First-principles data

NaCaHSiO4 (space group P21), neutral oxygen monovacancy (site 1 of 4), 32-atom simulation cell | DFT (PBEsol) | mean outward relaxation of the nearest neighbours around the defect: -0.137 Å | largest atomic shift in the host crystal: 0.266 Å
lead chlorobromide (PbBrCl), two-dimensional (2D) nanosheet | HSE06 hybrid DFT (remark: doubtful: it includes the strain energy of another functional's geometry) | mixing enthalpy ΔH_mix with respect to PbBr2 and PbCl2 in the same 2D structure: 0.657 meV atom⁻¹
β-trisilicon tetranitride (space group P63/m), neutral silicon monovacancy, 28-atom simulation cell | HSEsol | theoretical width of the largest electronic gap close to E_F: 4.034 eV | theoretical E_LUMO − E_HOMO: 0.000 eV | net spin magnetisation per cell: 2.001 μ_B | highest spin magnetic moment among all atomic sites: 0.777 μ_B; vs measured: undoped Si3N4 (amorphous): band gap 5.0 eV (approximate value)
CoNi2Si6 (space group I4/mmm), (100) surface, 3.8 Å film | r2SCAN meta-GGA | N(E) within ~0.2 eV of E_F: 0.478 states/eV per atom
Ga2AlInAs2BiSb (space group Pm) | r2SCAN+D4 | theoretical E_LUMO − E_HOMO: 0.021 eV
antifluorite disodium sulfide, (111)-oriented surface, film 11.3 angstroms in thickness | LAK | E_vac − E_VBM: 4.30 eV
TiSnS4 (space group C2/m) | PBE+D3(BJ) | V/N: 20.4 Å³ per atom
In2AlSb3 (space group I-4m2), (100)-oriented surface, film 4.5 angstroms in thickness | DFT (PBEsol) | theoretical electronic band gap: 1.03 eV
half-Heusler YNiBi, neutral bismuth on the yttrium site, 24-atom supercell, elemental reference states | DFT (PBE) (remark: doubtful: it includes the strain energy of another functional's geometry) | formation enthalpy: 3.17 eV
TlAlPAs (space group P3m1), (11-20) surface, 4.1 Å film | DFT (PBEsol) | CBM depth below vacuum: 3.87 eV
Hf2Zr2TiWN6 (space group C2) | DFT (PBE) | ρ: 10.50 g cm⁻³ | average nearest-neighbour interatomic distance: 2.209 Å | lattice parameter along the a axis: 5.491 Å | b: 9.515 Å | lattice parameter c: 5.482 Å | cell angle beta (conventional cell): 109.2 deg
PdNi7Ge4Si4 (space group Pm) | r2SCAN+rVV10 | N(E) within ~0.4 eV of E_F: 0.287 states/eV per atom